1. Ni2 Sb1 Y1 [No. 194]: PET-OMat-S (machine-learned potential) (remark: without LO-TO splitting) highest zone-center phonon frequency 204 cm⁻¹
2. Mn1 Se4 Ti2 [No. 12], parallel spins: AM05 net magnetic moment 0.51 μB per atom
3. S1 Sn1 [No. 221]: PET-MAD-S 1.6 (machine-learned potential) formation energy -0.14 eV per atom [experiment: S1 Sn1 (Pnma): formation enthalpy = -100 kJ/mol (298 K)]
4. Ga2 In2 Se1 Te3 [No. 160], ε_biax = -3.6% in the (0001) plane, all other strains zero: r²SCAN mean distance to the nearest neighbour 2.897 Å, shortest distance from In to its first shell of neighbours 2.817 Å, longest distance from In to its first shell of neighbours 3.034 Å
5. O [No. 166], 1.5 GPa: HSE06+D3(BJ) onset of strong absorption (10 per μm) 8.580 eV, reflectance at 589 nm 2.813 %, refractive index at 589 nm 1.403, extinction coefficient at 589 nm 0.000, refractive index at 193 nm 1.533, extinction coefficient at 193 nm 0.000 [experiment: O2 (solid) at ambient pressure: refractive index = 1.25 (4 K)]
6. Fe1 Ga1 Pd1 Rh1 [No. 216]: r²SCAN density 10.09 g/cm³, mean distance to the nearest neighbour 2.616 Å, lattice constant a 6.042 Å, mean distance from the Fe site to its 8 nearest neighbours 2.616 Å
7. Au1 Mo2 [No. 139]: PBEsol volume 15.8 Å³ per atom
8. TiMnPd6 [P4/mmm]: PBEsol+DMFT largest lasting moment of a d shell in the paramagnet 4.144 μB, largest instantaneous moment of a d shell 4.218 μB
9. LaFCl2 [R3m]: r²SCAN (remark: doubtful: it includes the strain energy of another functional's geometry) formation energy -3.34 eV per atom
10. Ag4 Cu10 Ni1 Pt1 [No. 6], -3% [001] uniaxial strain: SevenNet-l3i5 (machine-learned potential) volume 13.6 Å³ per atom
11. Pt3 S5 Se1 [No. 146]: r2SCAN+rVV10 formation energy -0.50 eV per atom
12. C2H6N10O2 [No. 2], biaxial ε∥ = +1%, (001) plane: optB86b-vdW (remark: doubtful) mean electron effective mass 3.68 electron masses
13. MgZn3W4Se16 [C2]: HSE06 theoretical band gap 0.32 eV
14. C7H5Cl2NO2 [No. 2]: r2SCAN+D3(BJ) (remark: doubtful) mean electron effective mass 3.46 electron masses
15. Co1 Fe2 [No. 164], biaxial ε∥ = +2.4%, (0001) plane: vdW-DF2 density of states within about 0.2 eV of the Fermi level 0.575 states/eV per atom, mean Fermi velocity 4.536 10⁵ m/s, spin polarisation near the Fermi level -50.81 %, largest spin moment on one atom 2.579 μB
16. AuRhO2 [P63/mmc]: LDA formation energy -0.73 eV per atom
17. Bi1 K1 Mg2 Rb1 Sb1 [No. 39]: M05-2X theoretical band gap 3.09 eV
18. Hg1 Na1 Se1 [No. 12]: r²SCAN (remark: doubtful: it includes the strain energy of another functional's geometry) formation energy -0.71 eV per atom
19. B2 Co3 Dy1 [No. 191]: PBEsol (remark: doubtful) density of states within about 0.2 eV of the Fermi level 1.430 states/eV per atom
20. Cd3 Fe1 Y10 [No. 194]: PBE formation energy -0.20 eV per atom
21. Ga1 In1 O6 Sc2 [No. 148], 67% unlike-species pairs, R-3 ordering: B3LYP theoretical band gap 5.38 eV
22. LaOs4As12 [Im-3], at 9 GPa: r²SCAN volume 17.6 Å³ per atom
23. SrRu2Ga5 [Immm]: r²SCAN density of states within about 0.2 eV of the Fermi level 0.501 states/eV per atom
24. LaNi2Ga [P63/mmc]: HISS (remark: without LO-TO splitting) highest zone-center phonon frequency 232 cm⁻¹